Calculated properties

- pristine surface of amorphous InGaZnO4, Pt atom (bonded to 8 C) of intact adsorbed Pt(MeCp)Me3, at a coverage of 0.86/nm²: PBEsol ΔSCF on r2SCAN+rVV10 geometries (remark: its lab check passed, but had no case like this; one small patch, and a learned potential made the glass; its calibration, in a metal, may not carry over; less sure for a transition metal in a compound) Pt 4f7/2 core-electron binding energy (CEBE) from the adsorbate-free substrate's vacuum level on a scale anchored to one measured line 79.29 eV
- the gas-phase dissociative ionization e⁻ + Ru(CO)3(PF3) → Ru(CO)2(PF3)⁺ + CO + 2 e⁻: PBE0-D3(BJ)//ωB97X-D3(BJ) (remark: not checked against measurements) thermochemical threshold at 0 K 9.23 eV